gas-phase reaction In(tfac)3 → In(tfac)2 + tfac, tfac: trifluoroacetylacetonato / PBE0-D3(BJ) / r_min(In–O), leaving ligand, reactant: 2.135 Å / longest indium-oxygen distance to the departing ligand in the reactant: 2.142 Å / overall Wiberg-Mayer bond order between the leaving ligand and the rest of the complex: 0.79 / Bader charge of the leaving ligand in the reactant: -0.70 e / bond snapping energy (electronic, unrelaxed fragments): 439 kJ/mol